First-principles data

## vacant O site near the interface of orthorhombic-phase HfO₂(100) on amorphous Al₂O₃, 5.8 Å into the orthorhombic HfO2 from interface 2, at a site bonded to 3 Hf
HSE06 results
remark: one site in one model; a metastable level; this method missed its lab check; includes rebonding
frozen-geometry -1 → -2 transition level above the valence-band top of orthorhombic HfO₂: 6.17 eV
energy gained by relaxing the defect in charge state -2 from the geometry of charge state -1: 0.82 eV
frozen-geometry -2 → -1 transition level above the valence-band top of orthorhombic HfO₂: 4.43 eV
energy gained by relaxing the defect in charge state -1 from the geometry of charge state -2: 0.92 eV
mass-weighted structural difference between the equilibrium geometries in charge states -1 and -2: 6.0 amu^½ Å

## Al3Sc (Pm-3m), interstitial B next to a vacancy of Sc
r2SCAN results
remark: not checked against measurements
formation energy relative to the most stable B site in the extreme Al-rich limit, where a native defect has zero formation energy: 0.05 eV
formation energy relative to the most stable B site in the extreme Sc-rich limit, where a native defect has zero formation energy: 2.65 eV
formation energy above that of the most favorable B site, for chemical potentials at the middle of their allowed range: 1.35 eV

## HfO₂/SiO₂ on (001) Si₀.₇₅Ge₀.₂₅ coherently strained to silicon, Si atom (bonded to 1 O at 1.65 Å, 1 Br at 2.25 Å, 1 Si at 2.31 Å and 1 Ge at 2.32 Å; bonded to the added Br; 0.8 Å into the Si0.75Ge0.25 from the Si0.75Ge0.25/SiO2 interface at the channel's upper face) at a Si dangling bond (backed by one Ge, one O and one Si) with added Br (charge 0; 0.2 Å into the Si0.75Ge0.25 from the Si0.75Ge0.25/SiO2 interface at the channel's upper face) in a stack
PBEsol ΔSCF on HSE06 geometries results
remark: atoms' shifts narrowly missed their lab check; one small model of the interface; the alloy is an ordered stand-in; the frozen core made Si's shifts 12% too large in test molecules
E_B(Si 2p) − ⟨E_B⟩(Si 2p inside defect-free Si₀.₇₅Ge₀.₂₅): 1.41 eV
Si 2p initial-state shift with respect to the average binding energy in the interior of the Si₀.₇₅Ge₀.₂₅ without the defect: 0.94 eV
Si 2p CLS, final-state term (zero at the mean line inside defect-free Si₀.₇₅Ge₀.₂₅): 0.47 eV

## rock-salt ZrP
RPBE + Boltzmann transport results
remark: the same calculation in r2SCAN missed its lab check
ρ_ph(295 K): 29.4 μΩ-cm
ρ_ph(373 K): 37.5 μΩ-cm

## amorphous InGaO_x (In/Ga = 3/1), Ga atom (bonded to 4 O; to 5 O without the defect; 2.40 Å from the defect) at an O vacancy (charge +2; the missing O was bonded to 3 In and 1 Ga; nearest metals In at 1.9 Å, In at 2.2 Å, Ga at 2.4 Å, In at 2.6 Å and In at 3.3 Å)
r2SCAN results
remark: such values missed their lab check; a learned potential made the glass
⁷¹Ga C_Q: 18.1 MHz
η_Q: 0.39

## β-Si₃N₄, point defect Re_Si, charge 0, spin 1/2, about Cs symmetry, nucleus: N with 2 Si at 1.70 to 1.72 Å and 1 Re at 1.89 Å, 1.89 Å from the atom with the most spin
HSE06 results
a_iso(¹⁴N): -2.48 MHz
¹⁴N anisotropic hyperfine constant b (A∥ = a + 2b): 0.31 MHz
¹⁴N quadrupole coupling constant e²qQ/h: 0.77 MHz
quadrupolar asymmetry parameter η_Q: 0.32
local spin population from Voronoi analysis: 0.001 electrons
s-orbital spin population in the atom's PAW sphere: -0.001 electrons

## clean Ir(111), C atom (in C6H5CoO; bonded to H, 2 C and Co; one of 5 alike) of the adsorbed product of the step CoCp(CO)2 → Co(C5H5)(CO)* + CO*, coverage 0.98 per nm²
r2SCAN ΔSCF on r2SCAN+rVV10 geometries results
remark: not checked against measurements; the product may have lower forms
core-level C 1s binding-energy shift (relative to C bonded to H, 2 C and Co in gaseous CoCp(CO)2, after adding the adsorbate-free surface's work function): -1.27 eV
initial-state part of the C 1s shift (relative to C bonded to H, 2 C and Co in gaseous CoCp(CO)2, after adding the adsorbate-free surface's work function): 1.12 eV

## wurtzite AlN (P63mc), Mg on Al's site next to Zn on Al's site, charge +1, spin 3/2, about C1 symmetry, nucleus: N with 3 Al at 1.89 to 1.92 Å and 1 Zn at 2.07 Å, 6.12 Å from the atom with the most spin
HSE06 results
remark: the ground state is unsure
a_iso(¹⁴N): 4.87 MHz
¹⁴N anisotropic hyperfine constant b (A∥ = a + 2b): 8.04 MHz
¹⁴N quadrupole coupling constant e²qQ/h: 4.69 MHz
quadrupolar asymmetry parameter η_Q: 0.07
local spin population from Voronoi analysis: 0.510 electrons
s-orbital spin population in the atom's PAW sphere: 0.012 electrons

## the gas-phase dissociative ionization e⁻ + Ge(NH2)(dmamp) → Ge(dmamp) + NH2⁺ + 2 e⁻, dmamp: 1-dimethylamino-2-methyl-2-propoxo
PBE0-D3(BJ)//ωB97X-D3(BJ) results
remark: not checked against measurements
thermochemical threshold at 0 K: 14.47 eV

## hydroxylated α-Al2O3(0001), with 5.1 terminal OH and 5.1 bridging OH per nm², surface Al atom (bonded to 4 O, and to N of the adsorbate; 1.6 Å below the adsorbate-free surface's top heavy atom) beside intact adsorbed pyridine, coverage 0.73 per nm²
HSE06 ΔSCF on r2SCAN+rVV10 geometries results
remark: a bond of the surface opens
Al 2p3/2 core-level shift with respect to the substrate line: 0.41 eV

## CH₃* dissociating to CH₂* + H* on Al/Cu-terminated η2-CuAl(001) (b < c < a)
rev-vdW-DF2 results
stretched C-H bond length in the TS geometry (bond breaking): 1.62 Å
transition-state imaginary-mode wavenumber with immobile slab atoms, sign dropped: 1244 cm⁻¹
net charge on the adsorbate at the saddle point (Bader partitioning): -1.24 e
zero-point energy correction to the forward activation energy: -0.17 eV

## am-InGaZnO₄, O atom (bonded to 2 Ga and 2 Zn; 3.30 Å from the defect) at an O vacancy (charge +2; the missing O was bonded to 1 In, 1 Ga and 2 Zn; nearest metals Zn at 2.2 Å, Zn at 2.4 Å, Ga at 2.5 Å, In at 2.6 Å and Ga at 3.5 Å)
r2SCAN results
remark: such values missed their lab check; a learned potential made the glass
C_Q(¹⁷O): -4.50 MHz
η_Q: 0.80

## amorphous InZnO_x (In/Zn = 1/5), O atom (bonded to 3 In and 1 Zn; 3.88 Å from the defect) at interstitial H (charge -1; as a hydroxyl; nearest metals Zn at 2.5 Å, Zn at 2.5 Å, Zn at 2.6 Å, Zn at 2.7 Å and In at 2.9 Å)
HSE06 on r2SCAN geometries results
remark: such values missed their lab check; a learned potential made the glass; it may ionize in a larger cell; metals trap two of the electrons, and in HSE06 such forms are almost never as stable as charge +1; includes a lasting rearrangement of the glass; the sign means little, as η is near 1
C_Q(¹⁷O): 2.73 MHz

## layered hexagonal (held flat) AlN with Mg on 16.7% of the cation sites and Ge on 16.7% of the cation sites, stress-free, one quasi-random Al32Mg8Ge8N48 cell
r2SCAN results
remark: not checked against measurements
energy difference from the wurtzite phase, E − E_wurtzite: 261.2 meV per formula unit

## a-In–Ga–Zn–O with cation ratio In:Ga:Zn = 3:2:1, Zn atom (bonded to 4 O; 2.09 Å from the defect) at an O vacancy (charge 0; the missing O was bonded to 1 In, 1 Ga and 1 Zn; nearest metals Zn at 2.1 Å, In at 2.3 Å, Ga at 2.5 Å, Ga at 2.6 Å and Zn at 3.2 Å)
r2SCAN results
remark: not checked against measurements; a learned potential made the glass; with the core hole its sign may differ
initial-state Zn 1s core-level shift (CLS) from the mean Zn binding energy in the defect-free film: 0.07 eV
defect-induced initial-state shift in the Zn 1s binding energy of the same atom: 0.32 eV

## 1st TS of Si-O scission in SiO₂ wet etching (etchant H₃PO₄, water solvent, cluster model SiF₃-OSiF₃), 3 further explicit waters, etchant at 1 mol/L, associative path; at this point: Si-O forms and H transfer
ωB97M-V/SMD//B3LYP-D4 results
Si-O WBO (bond to leaving group): 0.70
central Si atomic charge (IAO): 2.10 e
leaving O atom charge (IAO): -1.01 e
WBI(Si–O, forming): 0.20